AM05 predicts that W substituting for Ge in orthorhombic ZnGeN2 (Pna21) (1 in 8) has a total spin moment per cell of 1.925 Bohr magnetons and a max. atomic spin moment ms of 1.359 Bohr magnetons.

DFT (PBEsol) predicts that Bi substituting for Ge in ZrGeSiN4 (I212121) (1 in 4) (remark: doubtful) has a total spin moment per cell of 0.278 Bohr magnetons and a max. atomic spin moment ms of 0.058 Bohr magnetons.

DFT (LDA) gives neutral V_O (6-fold site) in cubic Mg6MnO8 (Fm-3m, no. 225) (30-site supercell) (remark: doubtful: the moment doesn't fit the electron count, so bands are partly filled on this k-mesh) a total spin moment per cell of 5.875 Bohr magnetons and a max. atomic spin moment ms of 2.555 Bohr magnetons.

DFT (r2SCAN) gives neutral V_O in trigonal O6RuSrTe (P312, no. 149) (27-site supercell) a total spin moment per cell of 6 Bohr magnetons and a max. atomic spin moment ms of 1.273 Bohr magnetons.

TASK gives Bi_Ge in tetragonal GeS2 (germanium disulfide) (P42/nmc, no. 137) (1/8 substitution) (remark: doubtful: the moment doesn't fit the electron count, so bands are partly filled on this k-mesh) a total spin moment per cell of 0.778 Bohr magnetons and a max. atomic spin moment ms of 0.133 Bohr magnetons.

PBEsol+SOC predicts that Co_Zn in ilmenite-type zinc metasilicate (1/8 substitution) has a total spin moment per cell of 2.996 Bohr magnetons, a max. atomic spin moment ms of 2.560 Bohr magnetons and a maximum on-site orbital magnetic moment (absolute value) of 0.148 Bohr magnetons.

AM05+U predicts that neutral V_Cd in tetragonal CdFe2O4 (cadmium ferrite) (I41/amd, no. 141) (28-site supercell) has a total spin moment per cell of 0.004 Bohr magnetons and a max. atomic spin moment ms of 4.276 Bohr magnetons.

DFT (PBEsol) gives neutral V_Br in orthorhombic BrCs4H3 (Pmmm, no. 47) (32-site supercell) a total spin moment per cell of 1 Bohr magnetons and a max. atomic spin moment ms of 0.025 Bohr magnetons.

DFT (r2SCAN) predicts that H substituting for O (5-fold site) in YAlO3 (Pnma) (8.33% H) has a total spin moment per cell of 1 Bohr magnetons and a max. atomic spin moment ms of 0.120 Bohr magnetons.

DFT (PBEsol) gives a neutral Tl vacancy (site 2 of 2) in ScTl2InBr6 (R3) (30-atom cell) (remark: doubtful: the moment doesn't fit the electron count, so bands are partly filled on this k-mesh) a total spin moment per cell of 0.778 Bohr magnetons and a max. atomic spin moment ms of 0.242 Bohr magnetons.

DFT (PBEsol) predicts that N_O (site 2 of 2) in rhombohedral Ca3O6Ru (R-3, no. 148) (1/24 substitution) has a total spin moment per cell of 7 Bohr magnetons and a max. atomic spin moment ms of 1.123 Bohr magnetons.

DFT (r2SCAN) gives Co_Pt (site 2 of 2) in tetragonal FePt3 (P4/mmm, no. 123) (1/24 substitution) (remark: doubtful) a total spin moment per cell of 2.68 Bohr magnetons.

HISS predicts that Br substituting for Se (next to 1 Cu and 2 Sc) in BaScCuSe3 (P21/m) (1 in 12) (remark: doubtful) has a total spin moment per cell of 0.500 Bohr magnetons and a max. atomic spin moment ms of 0.111 Bohr magnetons.

hybrid DFT (HSE06) gives neutral V_As (site 2 of 4) in orthorhombic AlAs4Ga5Sb2 (Pmm2, no. 25) (24-site supercell) (remark: doubtful) a total spin moment per cell of 0.000 Bohr magnetons and a max. atomic spin moment ms of 0.000 Bohr magnetons.

DFT (LDA) predicts that Se substituting for O (site 3 of 3) in Ba2LaRuO6 (P-1) (1 in 24) (remark: not the ground state; doubtful) has a total spin moment per cell of 6 Bohr magnetons and a max. atomic spin moment ms of 1.837 Bohr magnetons.

WC gives Rh substituting for Pt (site 3 of 3) in a sheet of VPt3S2Se6 (16.7% Rh) a total spin moment per cell of 1 Bohr magnetons and a max. atomic spin moment ms of 0.910 Bohr magnetons.

TM gives Bi_Si in chalcopyrite zinc silicon phosphide (I-42d, no. 122) (1/8 substitution) (remark: doubtful) a total spin moment per cell of 0.106 Bohr magnetons and a max. atomic spin moment ms of 0.009 Bohr magnetons.

MVS predicts that a neutral F vacancy in KCdCO3F (P-6c2) (42-atom cell) has a total spin moment per cell of 1.01 Bohr magnetons and a max. atomic spin moment ms of 0.093 Bohr magnetons.

r2SCAN-L gives Sb_Si in orthorhombic zinc silicon nitride (1/8 substitution) a total spin moment per cell of 1 Bohr magnetons and a max. atomic spin moment ms of 0.186 Bohr magnetons.

r2SCAN+D3(BJ) predicts that tantalum-site vanadium (site 2 of 2) in 4Hb-tantalum diselenide (6.25% V doping) (remark: doubtful) has a total spin moment per cell of 5.728 Bohr magnetons.

DFT (r2SCAN) gives neutral V_Ag in orthorhombic AgBr3Rb2 (Pnma, no. 62) (48-site supercell) (remark: doubtful) a total spin moment per cell of 1 Bohr magnetons.

r2SCAN+D3(BJ)-ATM predicts that Bi_Te in monoclinic Fr2Te2Zn (C2/c, no. 15) (1/12 substitution) has a total spin moment per cell of 1 Bohr magnetons and a max. atomic spin moment ms of 0.334 Bohr magnetons.

WC predicts that As substituting for Co (6-fold site) in Ti4Co7Ge6 (Im-3m) (1 in 14) (remark: doubtful) has a total spin moment per cell of 0.000 Bohr magnetons.

HISS gives O_N in cubic FeGaMn6N2 (Fm-3m, no. 225) (1/8 substitution) a total spin moment per cell of 100.2 Bohr magnetons and a max. atomic spin moment ms of 3.637 Bohr magnetons.

DFT (LDA) predicts that a neutral I vacancy in RbGeBr2I (P21/m) (30-atom cell) has a total spin moment per cell of 1 Bohr magnetons and a max. atomic spin moment ms of 0.177 Bohr magnetons.

PBEsol+D3(BJ) predicts that K_Ba in orthorhombic BaCO3 (barium carbonate) (Ama2, no. 40) (25% K doping) has a total spin moment per cell of 0.999 Bohr magnetons and a max. atomic spin moment ms of 0.086 Bohr magnetons.

DFT (LDA) gives Hg_Na in rhombohedral AgF2Na (R-3m, no. 166) (1/7 substitution) (remark: doubtful) a total spin moment per cell of 0.000 Bohr magnetons and a max. atomic spin moment ms of 0.000 Bohr magnetons.

DFT (r2SCAN) predicts that zinc-site vanadium in rhombohedral Hg3Te4Zn (R3m, no. 160) (1/4 substitution) has a total spin moment per cell of 2.926 Bohr magnetons and a max. atomic spin moment ms of 2.626 Bohr magnetons.

r2SCAN+D3(BJ) predicts that a neutral Hf vacancy (site 1 of 2) in a sheet of Hf3PtS8 (36-atom cell) (remark: doubtful: the moment doesn't fit the electron count, so bands are partly filled on this k-mesh) has a total spin moment per cell of 3.506 Bohr magnetons and a max. atomic spin moment ms of 0.427 Bohr magnetons.

PBEsol+SOC gives Ga_C (site 1 of 2) in triclinic C4K3N4O2Re (P-1, no. 2) (1/8 substitution) a total spin moment per cell of 0.997 Bohr magnetons, a max. atomic spin moment ms of 0.550 Bohr magnetons and a maximum on-site orbital magnetic moment (absolute value) of 0.007 Bohr magnetons.

SCAN+rVV10 predicts that In_Zn (site 3 of 3) in trigonal Cd4MgS8Zn3 (P3m1, no. 156) (16.7% In doping) (remark: doubtful: the moment doesn't fit the electron count, so bands are partly filled on this k-mesh) has a total spin moment per cell of 0.755 Bohr magnetons and a max. atomic spin moment ms of 0.185 Bohr magnetons.

DFT (PBEsol) gives a neutral I vacancy (site 2 of 2) in Sn3Br2I4 (P-3m1) (36-atom cell) (remark: doubtful: the moment doesn't fit the electron count, so bands are partly filled on this k-mesh) a total spin moment per cell of 0.778 Bohr magnetons and a max. atomic spin moment ms of 0.239 Bohr magnetons.